Computed values

We ran scalar-relativistic r2SCAN on the C–I pair (neutral atoms, isolated) (lowest-energy state found, μ > 0 for I(δ+) polarity) and found that its dipole moment (1.1 Å apart) is 2.62 D, its dipole moment (1.2 Å apart) is 3.17 D, its dipole moment (1.3 Å apart) is 3.46 D, its dipole moment (1.4 Å apart) is 3.55 D, its dipole moment (1.5 Å apart) is 3.48 D and its dipole moment (1.6 Å apart) is 3.30 D.
We ran HSE06 on r2SCAN geometries on a Ga atom (bonded to 4 O; 3.35 Å from the defect) at an O vacancy holding two H (charge +2; as one H on metal and a hydroxyl; the missing O was bonded to 3 In and 1 Ga; nearest metals In at 2.1 Å, In at 2.2 Å, Ga at 2.3 Å, In at 2.4 Å and Ga at 3.4 Å) in am-InGaZnO<sub>4</sub> (remark: such values missed their lab check; a learned potential made the glass; the sign means little, as η is near 1) and found that its quadrupole coupling C_Q of ⁷¹Ga is 14.4 MHz.
When a Si atom (bonded to 4 Si at 2.36 to 2.64 Å; 2.1 Å from the defect's centre; 6.9 Å into the Si from the interface) at a Si vacancy (charge -2; 6.7 Å into the Si from the interface) in a stack of SiO2 on Si(110) is calculated with r2SCAN ΔSCF on HSE06 geometries (remark: atoms' shifts narrowly missed their lab check; one small model of the interface; the frozen core made Si's shifts 12% too large in test molecules), the core-level Si 2p binding-energy shift (relative to the mean line inside the Si without the defect) is -0.99 eV.
When the cyclo[CCHCHCHCHCH] surface species on molybdenum (321) is calculated with r2SCAN+rVV10//rev-vdW-DF2 (remark: the same calculation in rev-vdW-DF2 missed its lab check), the formation energy (against CH4(g) and H2(g)) is 5.12 eV.
We ran HSE06 on r2SCAN geometries on an extra Ba atom in organosilicate low-k glass (SiCOH) with one methyl group bonded to each Si (charge +2, Fermi level at the gap centre, ⟨lowest-energy site⟩ averaged over the simulation cells) (remark: not checked against measurements; the glass is a bond-switching model) and found that its solution energy (against a free Ba atom) is -2.93 eV.
We ran r2SCAN+rVV10//rev-vdW-DF2 on the reaction H2* → 2 H* on Si-terminated tetragonal MoSi2(112) precovered with 16.9 Si per nm² (1.24 nm² cell) (remark: not checked against measurements; the surface itself rearranges; the layer rearranges into a lower form than its reference; the layer has a lower arrangement that the search missed) and found that its reaction energy (each species adsorbed separately) is -1.57 eV.
When Ga at the Σ9 (221)[1-10] symmetric tilt grain boundary in fcc Ag (substituting for Ag 0.6 Å from the boundary plane, one solute atom per 0.76 nm²) is calculated with r²SCAN (remark: this method missed its lab check), the segregation energy from a substitutional site in bulk Ag (negative if bound) is -0.20 eV.
When Ta(NH<sub>3</sub>)I<sub>3</sub>* on the N-terminated ε-TaN(10-11) surface is calculated with rev-vdW-DF2 (remark: this method missed its lab check; some starts fell apart, so it may be short-lived), the formation energy (against Ta(s), HI(g), NH3(g) and H2(g)) is -7.30 eV.
When the gas-phase dissociative electron attachment e⁻ + SnCp2 → SnCp⁻ (rearranged) + Cp is calculated with ωB97M-V//ωB97X-D3(BJ) (remark: not checked against measurements), the thermochemical threshold energy at 0 K is 1.92 eV.
When Si<sub>3</sub>H<sub>8</sub> on the Ni/Si-terminated NiSi(010) surface (b < a < c setting) is calculated with optB88-vdW//rev-vdW-DF2 (remark: the same calculation in rev-vdW-DF2 missed its lab check; an adsorbate has partly split; some starts fell apart, so it may be short-lived), the adsorption energy (negative if bound) is -1.52 eV and the formation energy (against SiH4(g) and H2(g)) is -1.33 eV.
When Ti replacing Al at the Σ3 (112) symmetric tilt boundary about [1-10] in Cu3Au-type Al<sub>3</sub>Sc (1 solute atom per 1.64 nm²) is calculated with r²SCAN (remark: not checked against measurements), the segregation energy from a substitutional site in bulk Al3Sc (negative if bound) (most stable site) is -1.25 eV.
When the reaction SiMe3(NMe2) → SiMe3* + NMe2* (dissociative adsorption) on adsorbate-free RuO<sub>2</sub>(110) (1.18 nm² surface cell) is calculated with r2SCAN+rVV10 (remark: this method missed its lab check on barriers; a higher saddle may lie on the way; r2SCAN+rVV10's magnetism here may be an artefact), the activation barrier (from the adsorbed state) is 0.95 eV, the transition-state energy (relative to the separated reactants) is -0.88 eV, the reverse barrier is 2.43 eV and the overall barrier (largest rise from any state to a later one) is 0.95 eV.
When Ta3O8 (Pmma) is calculated with RPBE//rev-vdW-DF2 (remark: not checked against measurements; open d shells are described poorly without a U), the energy of formation is -2.49 eV per atom.
When SiH4 adsorbed on Ru(0001) precovered with 11.8 Si per nm² (1.02 nm² cell) is calculated with rev-vdW-DF2 (remark: an adsorbed state may be short-lived; the layer has a lower arrangement that the search missed), the net Bader charge on the adsorbate is -0.02 e, the work function change on adsorption is -0.13 eV and the highest harmonic wavenumber of the adsorbate is 2180 cm-1.
We ran HSE06-D3(BJ)//r2SCAN+rVV10 on the reaction Si2H5* + H* → SiH2* + SiH4(g) (elimination from an adsorbed fragment; the group's SiH3 leaves with the other site's H, and its Si atom bonds to that site) at two bonded surface atoms (Ge-Si2H5 and Ge-H) on otherwise hydrogen-covered (110) surface of silicon (1.25 nm² supercell) (remark: not checked against measurements; a lower path may exist) and found that its activation barrier is 2.62 eV and its reverse barrier (from the adsorbed products) is 1.14 eV.
When the complex formed by a nitrogen-site vacancy and a hydrogen interstitial in cubic BN (most stable configuration of each charge state) is calculated with r²SCAN (remark: not checked against measurements), the relaxation volume (charge 0) is 1.6 Å³, the slope of the formation energy with tensile biaxial strain in the (001) plane (charge 0) is -61 meV/%, the slope of the formation energy with tensile strain under uniaxial stress along [110] (charge 0, minimum over orientations) is -132 meV/% and the slope of the formation energy with tensile strain under uniaxial stress along [110] (charge 0, maximum over orientations) is 71 meV/%.
When a Zn atom (bonded to 5 O; to 4 O without the defect; 2.92 Å from the defect) at interstitial H (charge +1; as a hydroxyl; nearest metals Zn at 2.5 Å, Zn at 2.6 Å, Zn at 2.6 Å, Zn at 2.9 Å and Zn at 3.0 Å) in amorphous In-Ga-Zn oxide (In:Ga:Zn = 1:1:2) is calculated with r²SCAN (remark: such values missed their lab check; a learned potential made the glass; includes a lasting rearrangement of the glass), the quadrupole coupling C_Q of ⁶⁷Zn is -19.1 MHz and the field-gradient asymmetry η is 0.67.
We ran rev-vdW-DF2 on Ti(OEt)4 adsorbed on bare C54-TiSi2(001) (molecularly adsorbed at 0.64 per nm²) (remark: not checked against measurements; the thin slab distorts; counts from the monomer, though the vapour can be largely dimers; the surface is metastable, as it has a lower form) and found that its adsorption energy (negative if bound) is -3.74 eV.
When Rh(C<sub>2</sub>H<sub>5</sub>)(CO)<sub>2</sub>(ads) → Rh(CO)<sub>2</sub>(ads) + C<sub>2</sub>H<sub>5</sub>(ads) on mixed-terminated (Al/Rh) RhAl(110) is calculated with optB88-vdW//rev-vdW-DF2 (remark: the same calculation in rev-vdW-DF2 missed its lab check), the activation barrier from the adsorbed reactant is 0.65 eV.
We ran ωB97M-V/SMD//B3LYP-D4 on the aqueous cleavage of the In-O bond of In(OH)2(H2O)-OGa(OH)2(H2O) (a cluster model of an oxide of In, Ga, Zn or Sn, such as IGZO or ITO) by HCl (microsolvated by 3 additional H2O, c(preassociated etchant) = 1 mol/L, entering ligand first adds to the metal center) (remark: this method missed its lab check; the metal has fewer neighbors than in many solids, so may react far more easily than its film; the metal may hold too few waters; ωB97M-V's barriers on metals are below measured ones; forms with a further bridge, which can be much lower, were left out) and found that its gas-phase electronic part of the Gibbs energy barrier at 25 °C is 19.4 kJ/mol, its continuum solvation part of the Gibbs energy barrier at 25 °C is 12.8 kJ/mol, its zero-point part of the Gibbs energy barrier at 25 °C is 2.0 kJ/mol, its thermal enthalpy part of the Gibbs energy barrier at 25 °C is -4.0 kJ/mol and its entropic (-TΔS) part of the Gibbs energy barrier at 25 °C is 8.4 kJ/mol.
We ran ωB97M-V//ωB97X-D3(BJ) on the bimolecular oxidative-addition reaction between Pt(CH<sub>3</sub>)<sub>2</sub>(g) and CH<sub>3</sub>CH<sub>2</sub>I(g) producing Pt(C<sub>2</sub>H<sub>5</sub>)(CH<sub>3</sub>)<sub>2</sub>I(g) (remark: this method missed its lab check on transition metals' reaction enthalpies) and found that its reaction enthalpy at 298 K is -130.7 kJ/mol, its Gibbs energy of reaction at 100 °C and 1 bar is -69.1 kJ/mol, its Gibbs energy of reaction at 200 °C and 1 bar is -51.7 kJ/mol, its Gibbs energy of reaction at 300 °C and 1 bar is -34.3 kJ/mol and its Gibbs energy of reaction at 400 °C and 1 bar is -17.0 kJ/mol.
When a T-phase (P42/nmc) Hf<sub>0.5</sub>Zr<sub>0.5</sub>O<sub>2</sub> (110) film with 6 layers of metal ions and vacuum on both sides (cations ordered in alternating Hf and Zr planes, 2 HCl added to each face of the 26 Å² surface cell, Miller indices for a 3.6 × 3.6 × 5.2 Å cell) is calculated with one-shot HSE06 on r2SCAN+rVV10 orbitals and geometries (remark: not checked against measurements; it may have no barrier to the lower form; sensitive to the arrangement of H; only metastable; the k-mesh can miss a band edge), the electron affinity (from the bulk band edge, mean of both faces) is 3.55 eV.
We ran ωB97M-V//r2SCAN+rVV10 on the reaction O-H* + MoO2Cl2 → O-MoO2Cl* + HCl at a full inhibitor layer of acetylacetone (enol) (bound by Hacac + OH* → C5H7O2* + H2O; 3.3 per nm²), less one molecule per cell, on amorphous HfO<sub>2</sub> film surface with an areal OH density of 6.7/nm² (1.19 nm² supercell) (remark: not checked against measurements; one patch of a glass that a learned potential made) and found that its reaction energy (from the separated reactants to the separated products) is -0.40 eV.
When cyclo[C(CH)CCHCHCH] adsorbate on the Si-terminated PtSi(011) facet (axes b < a < c) is calculated with rev-vdW-DF2, the shortest bond from adsorbate C to surface Si is 1.84 Å and the longest C-C bond length within the adsorbate is 1.50 Å.